Compound  Space group  Case  Theory  Remark  Result
amorphous Al2O3 film on amorphous InGa3Zn2O8  -  Ga atom (bonded to 4 O at 1.85 to 1.92 Å and 1 H at 1.95 Å; bonded to the added H; 1.0 Å into the amorphous InGa3Zn2O8 from the interface) at an O vacancy with added 2 H (charge +2; 0.1 Å into the amorphous Al2O3 from the interface) in a stack  PBEsol ΔSCF on HSE06 geometries  atoms' shifts narrowly missed their lab check; one small model of the interface; includes a wider rearrangement of the stack  ΔBE(Ga 2p) vs. the interior mean of defect-free amorphous InGa3Zn2O8 0.56 eV; Ga 2p ΔBE (initial-state part, ref. mean BE inside a-InGa3Zn2O8 without the defect) 0.58 eV; final-state contribution to the Ga 2p core-level shift relative to the mean line inside defect-free amorphous InGa3Zn2O8 -0.02 eV
zinc-blende GaP  F-43m  As on Ga's site, charge +2, atom: Ga with 4 P at 2.34 to 2.42 Å, 3.9 Å from the defect  r²SCAN ΔSCF  such values missed their lab check, which had only other elements; metastable, as the same atoms form a lower defect; one k-point can split like atoms by about 0.3 eV  ΔEB(Ga 2p) relative to the perfect crystal 0.64 eV; initial-state contribution to the Ga 2p core-level shift relative to the perfect crystal 0.65 eV; ΔEB(Ga 2p) due to final-state effects (vs. the pristine host) -0.01 eV
a-GaZnO (Ga:Zn = 1:2)  -  Ga atom (with a share of the trapped electrons; neighbours O at 1.84, 1.88 and 1.92 Å; nearest metal Zn at 2.53 Å; 1.54 Å from the defect) at an O vacancy (charge 0; the missing O was bonded to 2 Ga and 2 Zn; nearest metals Ga at 1.5 Å, Zn at 1.5 Å, Ga at 1.9 Å, Zn at 2.9 Å and Ga at 3.5 Å)  HSE06 ΔSCF on r²SCAN geometries  not checked against measurements; a learned potential made the glass  Ga 2p binding energy relative to the average for gallium in the defect-free film -0.66 eV
amorphous In-Ga-Zn-O (In:Ga:Zn = 1:2:1)  -  metal atom (of those within 4 Å) whose 1s level changes most at interstitial H (charge +1)  HSE06 ΔSCF on r²SCAN geometries  not checked against measurements; a learned potential made the glass; without the cell's charged background, about 0.2 eV higher per unit of positive charge; some sites include a lasting rearrangement of the glass  Ga 2p ⟨ΔEb⟩ over 9 Ga sites (zero at the mean Ga binding energy of the film without defects) 0.19 eV; Ga 2p binding energy minus its mean value in the defect-free film (minimum over 9 Ga sites) -0.25 eV; Ga 2p binding energy minus its mean over Ga atoms in the defect-free film, highest of 9 sites where the atom in question is Ga 0.86 eV; mean Ga 2p core-level binding-energy shift over the 5 sites bonded to 4 O (relative to the Ga mean in the defect-free film) 0.17 eV; mean Ga 2p core-level binding-energy shift over the 4 sites bonded to 5 O (relative to the Ga mean in the defect-free film) 0.21 eV; In 3d ⟨ΔEb⟩ over 10 In sites (zero at the mean In binding energy of the film without defects) 0.47 eV
a-GaZnO (Ga:Zn = 5:1)  -  Ga atom (with a share of the trapped electrons; neighbours O at 1.86, 1.90 and 1.94 Å; nearest metal Ga at 2.48 Å; 3.92 Å from the defect) at interstitial H (charge -1; as a hydroxyl; nearest metals Ga at 2.4 Å, Ga at 2.5 Å, Ga at 2.5 Å, Ga at 2.7 Å and Ga at 2.9 Å)  HSE06 ΔSCF on r²SCAN geometries  not checked against measurements; a learned potential made the glass; metals trap two of the electrons; includes a lasting rearrangement of the glass; without the cell's charged background, about 0.2 eV higher per unit of positive charge  Ga 2p binding energy relative to the average for gallium in the defect-free film -0.19 eV
amorphous Ga-Zn oxide (Ga:Zn = 2:1)  -  Ga atom (neighbours O at 1.83, 1.83 and 1.86 Å; H at 1.63 Å; nearest metal Zn at 3.07 Å; 1.63 Å from the defect) at interstitial H (charge -1; as H on metal; nearest metals Ga at 1.6 Å, Zn at 1.8 Å, Ga at 3.0 Å, Ga at 3.1 Å and Ga at 3.2 Å)  r²SCAN ΔSCF  not checked against measurements; a learned potential made the glass; usually not the lowest form at this charge; includes a lasting rearrangement of the glass; without the cell's charged background, about 0.2 eV higher per unit of positive charge  Ga 2p binding energy relative to the average for gallium in the defect-free film 0.05 eV
amorphous Ga2O3  -  Ga atom (neighbours O at 1.86, 1.87, 1.90, 1.91 and 2.22 Å; nearest metal Ga at 2.86 Å; 3.27 Å from the defect) at an O vacancy (charge +2; the missing O was bonded to 3 Ga; nearest metals Ga at 1.8 Å, Ga at 2.1 Å, Ga at 2.4 Å, Ga at 2.8 Å and Ga at 3.3 Å)  LAK ΔSCF on r²SCAN geometries  not checked against measurements; a learned potential made the glass; the structure isn't a minimum in HSE06; includes a lasting rearrangement of the glass; without the cell's charged background, about 0.2 eV higher per unit of positive charge  Ga 2p binding energy relative to the average for gallium in the defect-free film 0.38 eV
monoclinic ZrO2  P21/c  F on O's site next to Ga on Zr's site, charge 0, on the O site with 3 Zr at 2.05 to 2.16 Å, atom: Ga with 5 O at 1.91 to 2.06 Å and 1 F at 2.32 Å, part of the defect  HSE06 ΔSCF on r²SCAN geometries  such values missed their lab check, which had only other elements  Ga 2p core-level shift with respect to Ga_Zr in the -1 charge state 0.41 eV